We ran HSE06 on r2SCAN+rVV10 geometries on AlN:Zn,Si (16.7 and 16.7 cat%, respectively), layered hexagonal structure with the layers fixed flat (in-plane cell vectors of the wurtzite phase's (0001) plane scaled by -3% biaxial strain, one special quasi-random Al32Zn8Si8N48 cell) (remark: not checked against measurements) and found that its valence-band maximum (VBM) position vs. that of the WZ film, with energies lined up at the anions is -0.03 eV and its energy of the lowest unoccupied state measured from the wurtzite film's, with the anions as the common reference is -0.65 eV.
When the reaction Zn(C2H5)* → Zn* + C2H5* on Pt(111) is calculated with RPBE//rev-vdW-DF2 (remark: this method puts whole depositions too far uphill), the ΔE of reaction with adsorbates at infinite separation is 0.09 eV.
We ran HSE06 on Cr at an interstitial site in Bi3SbTe6 (space group R-3m) (alloy with ordered site occupancies) and found that its minimum Cr–Te interatomic distance in charge state +2 is 2.83 Å and its minimum Cr–Te interatomic distance in charge state +1 is 2.89 Å.
We ran ωB97M-V/C-PCM//B3LYP-D4 on Br2 + Cd(OH)(SH)(H2O)2 → SHBr + CdBr(OH)(H2O)2 (in water) (1 M undissociated species in pure water, implicit solvent only) (remark: checked against only a few measurements) and found that its Gibbs free energy of reaction at 25 °C is -92.8 kJ/mol.
We ran LAK with a full core hole on r2SCAN geometries on an O atom (neighbours Zn at 1.89 Å (which has 3 O), Zn at 1.94 Å (3 O), Zn at 1.99 Å (4 O), In at 2.23 Å (6 O); 3.45 Å from the defect) at an O vacancy (charge +2; the missing O was bonded to 4 Zn; nearest metals Zn at 2.1 Å, Zn at 2.5 Å, Zn at 2.6 Å, Zn at 2.7 Å and Zn at 3.7 Å) in amorphous In-Zn oxide (In:Zn = 1:5) (1 eV broadening, energy scale calibrated to ZnO's measured peak) (remark: such values missed their lab check; a learned potential made the glass; includes a lasting rearrangement of the glass) and found that its photon energy at which the O K-edge absorption cross section first reaches 0.25 Mb is 531.86 eV, its intensity-weighted mean energy of the O K-edge absorption (528–548 eV) is 538.63 eV, its O K-edge NEXAFS peak position (1st of 3) is 534.6 eV, its O K-edge XAS peak position (peak 2 of 3) is 536.4 eV and its E_peak (O K-edge absorption, peak 3 of 3) is 540.5 eV.
When Au at the Ti position in rutile TiO2 (space group P42/mnm) (charge +1, atom: O with 2 Ti at 1.98 to 2.00 Å and 1 Au at 1.99 Å, 2.0 Å from the defect) is calculated with r2SCAN, the ground-state partial charge on oxygen from Bader analysis is -1.00 e and the O Bader charge variation ΔQ with respect to the perfect lattice is 0.17 e.
We ran LAK on r2SCAN geometries on an O atom (bonded to 1 Ga and 2 Zn; 3.21 Å from the defect) (the higher in coupling of 2 such) at two interstitial H from a split H2 (charge 0; as one H on metal and a hydroxyl; the metals nearest to either H are Zn at 1.7 Å, Zn at 1.7 Å, Zn at 2.3 Å, Ga at 2.4 Å and Ga at 2.6 Å) in a-InGaZnO4 at a low density of 5.53 g/cm³ (remark: such values missed their lab check; a learned potential made the glass) and found that its ¹⁷O NMR quadrupolar coupling parameter C_Q is 5.24 MHz.
We ran PBEsol on the band of the rock of CH3 bonded to Si (mixed with the torsion of OH bonded to Si; the 3rd highest in wavenumber of 3 such; 3 modes per cell) at the reacting site after the step O-H* + SiMe3(NMe2) → O-SiMe3* + HNMe2 on β-Si3N4(0001) with OH and NH coverages of 6.0 and 6.0 nm⁻² (1.5 nm² supercell) (remark: such values missed their lab check in r2SCAN+rVV10; the product may have lower forms; less sure, as it couples to atoms that were held) and found that its harmonic freq. (intensity-weighted avg.) is 690 cm⁻¹.
We ran ωB97M-V with measured sublimation enthalpies and rev-vdW-DF2's formation energy of the solid on the reaction Sc(N(CH3)2)3(g) + 1/3 Si3H8(g) → ScSi(s) + 3 CH3NCH2(g) + 17/6 H2(g) (remark: this method missed its lab check) and found that its 298 K reaction enthalpy is 1.96 eV.
When a Ga atom (with a share of the trapped electrons; neighbours O at 1.90, 1.94 and 1.97 Å; nearest metal Zn at 2.40 Å; 1.92 Å from the defect) at an O vacancy holding one H (charge -1; as H on metal; the missing O was bonded to 2 Ga and 1 Zn; nearest metals Zn at 1.8 Å, Ga at 1.9 Å, Ga at 2.1 Å, Zn at 2.7 Å and Ga at 3.4 Å) in amorphous Ga-Zn mixed oxide with a molar Ga-to-Zn ratio of 1:2 is calculated with LAK on r2SCAN geometries (remark: such values missed their lab check; a learned potential made the glass; metals trap two of the electrons, and in HSE06 such forms are almost never as stable as charge +1), the ⁷¹Ga NMR quadrupolar coupling parameter C_Q is -28.8 MHz and the EFG asymmetry parameter η is 0.25.
When gaseous WO2H (name: hydridodioxotungsten) is calculated with G0W0@ωB97X-D3(BJ)//ωB97X-D3(BJ) (remark: not checked against measurements), the IE of occupied level 7, numbered from the top with degenerate levels merged is 13.7 eV, the IE of occupied level 8, numbered from the top with degenerate levels merged is 14.2 eV, the IE of occupied level 9, numbered from the top with degenerate levels merged is 14.7 eV and the IE of occupied level 10, numbered from the top with degenerate levels merged is 28.6 eV.
We ran PBE0-D3(BJ) on gaseous cyclo[CH2CH2CHCHCHCHCHCH] and found that its d_min(C-H) is 1.080 Å, its longest bonded C-H distance is 1.09 Å, its shortest carbon-carbon distance is 1.340 Å and its maximum C-C bond length is 1.58 Å.
When the product complex of the gas-phase ligand exchange WH3Cl3 + BH3 → WH4Cl2 + BH2Cl (singlet) is calculated with PW6B95-D3(BJ)//ωB97X-D3(BJ) (remark: not checked against measurements), the enthalpy relative to the separated reactants at 298 K is -113.5 kJ/mol.
We ran ωB97M-V//r2SCAN+rVV10 on the ligand transfer F* + AlCl(CH3)2 → Cl* + AlF(CH3)2, which hands Cl to a top Al atom (originally bonded to 5 F) on α-AlF3, (11-20) surface (surface unit cell of 1.39 nm²) (remark: r2SCAN+rVV10 missed its lab check on barriers; a higher saddle may lie on the way; a lower path may exist) and found that its intrinsic barrier from the adsorbed state is 0.15 eV, its apparent activation barrier relative to the separated reactants is -1.80 eV and its barrier for the reverse step, starting from the adsorbed products is 0.21 eV.
When a vacuum-separated Hf0.5Zr0.5O2 (100) slab containing 6 cation planes and constructed from the non-centrosymmetric orthorhombic structure (space group Pca2_1) (polar axis c, Hf and Zr in alternate planes, 1×2 cell, bare, doped with 1 N for O and 1 F for O per 51 Å² cell, dopants in the middle layers) is calculated with PBEsol on r2SCAN+rVV10 geometries (remark: not checked against measurements; the doped film is only metastable), the N doping energy relative to HF and NH3 as reactants and H2O as product is 1.816 eV per N.
When Lu at the Hf position in monoclinic HfO2 (charge 0, spin 1/2, about C1 symmetry, nucleus: O with 3 Hf at 2.04 to 2.20 Å, 2.69 Å from the atom with the most spin) is calculated with r2SCAN on HSE06 geometries (remark: a lower, rearranged state exists), the ¹⁷O NQCC is -1.75 MHz and the atomic spin population (Voronoi partitioning) is 0.078 electrons.
We ran rev-vdW-DF2 on the band of the symmetric Ir-O stretch of OH bonded to two Ir (one mode per cell) at the reacting site after the step Ru(EtCp)2 → C14H17Ru* + H* (Ru(EtCp)2 dissociates at a C-H bond of an ethyl's CH3) on Ir(111) with 0.25 ML of O in fcc hollows, (2×2) (1.0 nm² supercell) (remark: not checked against measurements; the product may have lower forms) and found that its IR intensity per cell with the field normal to the surface is 0.9 km/mol.
When an ordered monolayer of the thiol C12H26S (R-SH → RS* + ½ H2, R = dodecyl) on bare CoSi2(111), ending in a Si-Co-Si trilayer (4.1 molecules per nm², 2 per cell) is calculated with r2SCAN+rVV10 on rev-vdW-DF2 geometries (remark: this kind of calculation missed its lab check; such changes were mostly too negative), the work function change upon coating is -1.80 eV.
We ran HSE06//r2SCAN+rVV10 on bare SrO-terminated tetragonal SrTiO3(001) after adsorption of 7.4 HBr per nm² (surface unit cell of 1.21 nm²) (remark: a rebuilt layer, which a real surface needn't reach) and found that its surface-modification-induced change in vacuum level relative to the electrostatic potential at the slab center is 3.94 eV.
When MoI4 on tetragonal MoSi2(112), Si-terminated, precovered with N(CH3)2 (4.0 nm⁻²) (1.24 nm² surface supercell) is calculated with rev-vdW-DF2 (remark: this method missed its lab check on clean surfaces; it may split as it lands), the adsorption energy ΔE_ads (exothermic negative) is -0.60 eV.
We ran r2SCAN+rVV10 on the reaction B-N + HCl → B-Cl + H-N of one molecule with one B-N bond in amorphous sp²-bonded BN (lowest found in a search over such bonds) (remark: this method missed its lab check on reaction energies; the glass is a bond-switching model) and found that its net reaction energy E_rxn (reference: molecule in vacuum and empty glass matrix, negative values favorable) is -2.53 eV.
We ran rev-vdW-DF2 on the reaction Rh(CH2CHCHCH2)(Cp)* → Rh(Cp)* + CH2CHCHCH2* on Rh(111) precovered with 12.7 H per nm² (1.57 nm² cell) (remark: this method missed its lab check on clean surfaces' barriers; no saddle was found on the path) and found that its E_max(proposed path) − E(gas-phase reactant) is -0.31 eV.
When monoclinic (P21/c) Hf0.5Zr0.5O2 with Gd on 12.5% and Si on 6.25% of cation sites and compensating vacancies on 3.12% of O sites (fully relaxed Hf13Zr13Gd4Si2O62 supercell, one special quasi-random structure) is calculated with r2SCAN+rVV10, the average Born effective charge of Gd is 3.96 e, the average Born effective charge of Hf is 5.10 e, the average Born effective charge of Zr is 5.17 e, the average Born effective charge of Si is 3.92 e and the average Born effective charge of O is -2.53 e.
When P on Ge's site next to interstitial O in zinc-blende SiGe (space group F-43m) (an ordered alloy, charge 0, spin 1/2, about Cs symmetry, nucleus: Si with 4 Ge at 2.40 to 2.41 Å, 5.99 Å from the atom with the most spin, mean of 2 alike) is calculated with DD-PBE0 on HSE06 geometries (remark: this charge is never the stable one; probably depends on the cell's size; sensitive to the k-mesh; the isotropic part lacks core polarization), the isotropic ²⁹Si hyperfine parameter A_iso is -19.7 MHz and the axial component b of the ²⁹Si hyperfine tensor (A∥ = a + 2b) is -0.84 MHz.
When Ga at the Si position adjacent to Li at an interstitial site in α-quartz SiO2 (charge +1, spin 1/2, about C1 symmetry, nucleus: Si with 4 O at 1.60 to 1.64 Å, 3.8 Å from the atom with the most spin) is calculated with r2SCAN on HSE06 geometries (remark: HSE06, which gave the structure, may spread the hole too far; the isotropic part lacks core polarization), the isotropic ²⁹Si hyperfine parameter A_iso is 6.13 MHz and the axial component b of the ²⁹Si hyperfine tensor (A∥ = a + 2b) is -0.41 MHz.
When H_i near the interface of Al0.5Ga0.5N grown pseudomorphically on GaN(0001) (2.4 Å into the Al0.5Ga0.5N from interface 1, the Ga face, (0001), of GaN against Al0.5Ga0.5N, bonded to 1 N at charge +1, bonded to 1 Al + 2 Ga at charge -1) is calculated with TASK (remark: one site in one model; the same calculation in HSE06 missed its lab check), the ε(+1/-1) − E_VBM, GaN is 2.29 eV.
We ran RPBE//rev-vdW-DF2 on the reaction MoO2F2* → MoOF2* + O* on Mo(110) precovered with 7.1 CH3 per nm² (1.12 nm² cell) (remark: the clean surface was searched harder than the layer) and found that its transition-state destabilization relative to the clean surface, both energies referenced to the gas (positive = less stable) is 2.30 eV.
When the gas-phase protolysis MoH2Cp2 + CH3CH(CH3)OH → MoH(CH3CH(CH3)O)Cp2 + H2 is calculated with ωB97M-V//ωB97X-D3(BJ) (remark: this method missed its lab check on transition metals' reaction enthalpies), the ΔH_rxn at 298 K is 29.3 kJ/mol, the free enthalpy of reaction ΔrG at 100 °C and 1 bar is 53.4 kJ/mol, the free enthalpy of reaction ΔrG at 200 °C and 1 bar is 60.0 kJ/mol, the free enthalpy of reaction ΔrG at 300 °C and 1 bar is 66.5 kJ/mol and the free enthalpy of reaction ΔrG at 400 °C and 1 bar is 72.8 kJ/mol.
We ran r2SCAN on HSE06 geometries on Ca at the Ga position adjacent to Mn at the Ga position in GaN (charge 0, spin 3/2, about Cs symmetry, nucleus: Ga with 4 N at 1.94 to 1.97 Å, 3.14 Å from the atom with the most spin, mean of 2 alike) and found that its ⁶⁹Ga quadrupole coupling constant is 7.51 MHz and its atomic spin population (Voronoi partitioning) is 0.006 electrons.
When Sn at the Ti position in Ti2AlC (space group P63/mmc) is calculated with r2SCAN, the Bader charge on Sn is 0.13 e, the Sn site moment, m(Sn) is 0 Bohr magnetons, the defect relaxation volume is 4.5 Å³, the shortest Sn-C interatomic distance is 2.39 Å, the shortest Sn-Al interatomic distance is 2.87 Å and the shortest Sn-Ti interatomic distance is 3.08 Å.
When interstitial Mg in ZrSiO4 (space group I41/amd) is calculated with r2SCAN with HSE06 band edges (remark: the carriers may be the host's own; a lower state may be missing; a charge may not be stable; the host's gap may be too narrow; the carriers probably lie mostly on the host's atoms), the transition level ε(2+/+) measured from the VBM is 5.29 eV, the transition level ε(2+/+) measured down from the CBM is 1.16 eV, the transition level ε(+/0) measured from the VBM is 5.33 eV and the transition level ε(+/0) measured down from the CBM is 1.12 eV.
We ran ωB97M-V//ωB97X-D3(BJ) on the gas-phase ligand exchange SiH3N(CH3)2 + SiH(CH3)3 → SiH4 + Si(CH3)3(N(CH3)2) (remark: not checked against measurements) and found that its enthalpy of activation at 298 K (singlet pathway, from separated reactants) is 111.5 kJ/mol.